DFT results

When Rh18Zn10AlB8 (space group P4/mbm) is calculated with DFT (r2SCAN), the α_V/3 at 300 K (r2SCAN, full QHA) is 10.3 ×10⁻⁶ K⁻¹ and the proportion of the positive part of the thermal expansion coefficient α at 300 K cancelled by phonons with Grüneisen parameter γ < 0, from the r2SCAN functional is 0.00 %.

We ran DFT (r2SCAN) on ZnAlAsS (space group R3m) and found that its α_V/3 at 300 K (r2SCAN, full QHA) is 6.9 ×10⁻⁶ K⁻¹ and its proportion of the positive part of the thermal expansion coefficient α at 300 K cancelled by phonons with Grüneisen parameter γ < 0, from the r2SCAN functional is 8 %.

When Hf2Se (space group P63/mmc) is calculated with DFT (r2SCAN), the α_V/3 at 300 K (r2SCAN, full QHA) is 7.7 ×10⁻⁶ K⁻¹ and the proportion of the positive part of the thermal expansion coefficient α at 300 K cancelled by phonons with Grüneisen parameter γ < 0, from the r2SCAN functional is 0.00 %.

We ran DFT (r2SCAN) on LaPt4B (space group P6/mmm) and found that its α_V/3 at 300 K (r2SCAN, full QHA) is 10.4 ×10⁻⁶ K⁻¹ and its proportion of the positive part of the thermal expansion coefficient α at 300 K cancelled by phonons with Grüneisen parameter γ < 0, from the r2SCAN functional is 0.00 %.

We ran DFT (r2SCAN) on LuNbC2 (space group R-3m) and found that its α_V/3 at 300 K (r2SCAN, full QHA) is 8.3 ×10⁻⁶ K⁻¹ and its proportion of the positive part of the thermal expansion coefficient α at 300 K cancelled by phonons with Grüneisen parameter γ < 0, from the r2SCAN functional is 0.00 %.

When VSe (space group P63/mmc) is calculated with DFT (r2SCAN), the α_V/3 at 300 K (r2SCAN, full QHA) is 11.6 ×10⁻⁶ K⁻¹ and the proportion of the positive part of the thermal expansion coefficient α at 300 K cancelled by phonons with Grüneisen parameter γ < 0, from the r2SCAN functional is 0.00 %.

We ran r²SCAN+rVV10 on Cu2SiSe2S (space group Cmc21) and found that its α_V/3 at 300 K (r2SCAN, full QHA) is 10.5 ×10⁻⁶ K⁻¹ and its proportion of the positive part of the thermal expansion coefficient α at 300 K cancelled by phonons with Grüneisen parameter γ < 0, from the r2SCAN functional is 4 %.

When orthorhombic perovskite LaScO3 is calculated with DFT (r2SCAN), the α_V/3 at 300 K (r2SCAN, full QHA) is 7.9 ×10⁻⁶ K⁻¹ and the proportion of the positive part of the thermal expansion coefficient α at 300 K cancelled by phonons with Grüneisen parameter γ < 0, from the r2SCAN functional is 0.00 %.

We ran DFT (r2SCAN) on V4SiC2 (space group Cmcm) and found that its α_V/3 at 300 K (r2SCAN, full QHA) is 6.7 ×10⁻⁶ K⁻¹ and its proportion of the positive part of the thermal expansion coefficient α at 300 K cancelled by phonons with Grüneisen parameter γ < 0, from the r2SCAN functional is 0.00 %.

We ran DFT (r2SCAN) on Ge2SiO6 (space group Ibam) and found that its α_V/3 at 300 K (r2SCAN, full QHA) is 1.0 ×10⁻⁶ K⁻¹ and its proportion of the positive part of the thermal expansion coefficient α at 300 K cancelled by phonons with Grüneisen parameter γ < 0, from the r2SCAN functional is 79 %.

We ran DFT (r2SCAN) on Sc2TeSe (space group R3m) and found that its α_V/3 at 300 K (r2SCAN, full QHA) is 14.1 ×10⁻⁶ K⁻¹ and its proportion of the positive part of the thermal expansion coefficient α at 300 K cancelled by phonons with Grüneisen parameter γ < 0, from the r2SCAN functional is 0.00 %.

We ran DFT (r2SCAN) on Ti2PtN (space group Cmcm) and found that its α_V/3 at 300 K (r2SCAN, full QHA) is 7.8 ×10⁻⁶ K⁻¹ and its proportion of the positive part of the thermal expansion coefficient α at 300 K cancelled by phonons with Grüneisen parameter γ < 0, from the r2SCAN functional is 0.00 %.

When V2WMo (space group Fm-3m) is calculated with DFT (r2SCAN), the α_V/3 at 300 K (r2SCAN, full QHA) is 6.6 ×10⁻⁶ K⁻¹ and the proportion of the positive part of the thermal expansion coefficient α at 300 K cancelled by phonons with Grüneisen parameter γ < 0, from the r2SCAN functional is 0.00 %.

When Mg3MoO6 (space group R3) is calculated with DFT (r2SCAN), the α_V/3 at 300 K (r2SCAN, full QHA) is 10.0 ×10⁻⁶ K⁻¹ and the proportion of the positive part of the thermal expansion coefficient α at 300 K cancelled by phonons with Grüneisen parameter γ < 0, from the r2SCAN functional is 0.00 %.

When Ag2CdGeTe4 (space group I-4) is calculated with r²SCAN+rVV10, the α_V/3 at 300 K (r2SCAN, full QHA) is 5.7 ×10⁻⁶ K⁻¹ and the proportion of the positive part of the thermal expansion coefficient α at 300 K cancelled by phonons with Grüneisen parameter γ < 0, from the r2SCAN functional is 51 %.

In experiments on Cu2GeSe3 (Imm2), the linear thermal expansion coefficient is 8.4 10⁻⁶/K (300 K). We ran DFT (r2SCAN) on orthorhombic Cu2GeSe3 (space group Imm2) and found that its α_V/3 at 300 K (r2SCAN, full QHA) is 12.0 ×10⁻⁶ K⁻¹ and its proportion of the positive part of the thermal expansion coefficient α at 300 K cancelled by phonons with Grüneisen parameter γ < 0, from the r2SCAN functional is 7 %.